First-principles data

formula & space group & case & functional & result \\
\hline
orthorhombic K2NaAlAsP & Ima2 & - & DFT-PBE & longitudinal wave velocity of the polycrystalline aggregate 4.227 km s⁻¹; speed of sound (shear waves, polycrystal) 2.517 km s⁻¹; Debye temperature Θ_D from the average sound velocity 276.8 K \\
3R-moly disulfide & - & two-dimensional crystal, 2L & PBE+D3(BJ) & directional harmonic mean hole mass ⟨1/m_h*⟩⁻¹ 0.965 m0 \\
1T-platinum(IV) selenide & - & neutral antisite Se on the Pt sublattice (Se_{Pt}), -2% biaxial (0001) strain, 27-atom supercell, Pt-rich conditions & PBE+D3(BJ) & ΔE_f 2.17 eV \\
MgSc4CdAl2 & R-3m & In substituting for Mg, 1 in 4 & DFT (r2SCAN) & substitution energy E_sub -0.75 eV \\